First-principles data

1. MoZr5 (2 0 -1) surface (space group C2/m, no. 12): r²SCAN work function 3.35 eV
2. Zn2NiMgGe (0 0 1) surface (space group P4/nmm, no. 129), without spin polarization: GGA-PBEsol work function 3.51 eV